Simulation summary

| Formula | Space group | Case | Theory | Remark | Result |
|---|---|---|---|---|---|
| Fe8CoPt5Ni2 | No. 2 | dopants on mutually distant sites | DFT-PBEsol | - | density of states within about 0.4 eV of the Fermi energy 0.907 states/eV per atom; spin polarization around the Fermi energy -24.96 %; total magnetic moment per cell 52.44 μB; largest on-site spin moment 2.827 μB |
| GaAsS3Se | No. 1 | neutral As vacancy (V_As), 36-atom simulation cell | DFT-r2SCAN | - | total magnetic moment per cell 1 μB; largest on-site spin moment 0.243 μB |
| Pd8Ag | No. 139 | - | PET-OMAD-S (machine-learned potential) | - | lowest optical-branch frequency at the BZ center (negative for an imaginary mode) 121.4 1/cm |
| Co4NiCu2(11-20) | No. 166 | 3.7 Å slab | DFT-PBEsol | - | average nearest-neighbor distance ⟨d_NN⟩ 2.320 Å; z_max − z_min of the slab's atomic positions 2.424 Å; smallest interatomic separation 2.216 Å |
| VP2S6 | R3 | sheet, 1 layer | r2SCAN+D3(BJ) | - | average nearest-neighbor distance ⟨d_NN⟩ 2.073 Å; distance between the outermost atomic planes 3.150 Å; lattice parameter a 5.907 Å |
| In3Ga5Sb8 | No. 25 | neutral antisite Ga on the In sublattice (Ga_In) (site 3 of 3), 32-atom supercell, referenced to the pure elements | SCAN | doubtful: it includes the strain energy of another functional's geometry | E_form 0.02 eV |
| Ta3Ru4Cu | Pmmm | neutral B interstitial, 32-atom cell, from the pure elements | r2SCAN+D3(BJ)-ATM | doubtful: it includes the strain energy of another functional's geometry | E_form 0.63 eV |
| bilayer manganite Sr2LaMn2O7 | - | neutral O vacancy (V_O) (site 2 of 3), 48-atom simulation cell | BEEF-vdW | - | density of states within about 0.4 eV of the Fermi energy 0.162 states/eV per atom; spin polarization around the Fermi energy 27.35 %; total magnetic moment per cell 29.89 μB; largest on-site spin moment 3.570 μB |
| PtSi4P4 | No. 1 | As dopant on a P site (As_P) (site 3 of 4), 6.25% As doping | DFT-HSE06 | doubtful: the cell isn't fully relaxed | computed largest spacing between adjacent energy levels near the Fermi level 0.396 eV; computed energy gap between occupied and unoccupied states 0.396 eV |
| CoPtNi3Al3(110) | No. 99 | 4.0 Å slab | DFT-PBEsol | - | surface formation energy 2.04 J/m2 |
| Ca3Ag2Zn | No. 65 | neutral H in an interstitial position (H_i), 24-atom simulation cell | DFT-r2SCAN | - | density of states within about 0.4 eV of the Fermi energy 0.623 states/eV per atom |
| NaScAs2O7 | C2 | - | DFT-PBEsol | doubtful | harmonic average of the effective mass of holes over crystal directions 3.232 m_e |
| Sc7TaAg4Zn4 | I4/mmm | middle pair | DFT-HSE06 | doubtful: it includes the strain energy of another functional's geometry | energy of the pair relative to the two isolated defects -0.291 eV |
| SrPd2Au4 | I4/mmm | neutral Pd vacancy, 28-atom cell, from the pure elements | AM05 | doubtful: it includes the strain energy of another functional's geometry | E_form 1.49 eV |
| RhPtCuAl | F-43m | Ni substituting for Cu, 1 in 8 | DFT-r2SCAN | - | density of states within about 0.4 eV of the Fermi energy 0.423 states/eV per atom; spin polarization around the Fermi energy -20.05 %; largest on-site spin moment 1.006 μB |
| ZnIn2SnAs4 | No. 121 | Te dopant on an As site (Te_As), 1 of 16 replaced | BEEF-vdW | - | computed energy gap between occupied and unoccupied states 0.000 eV |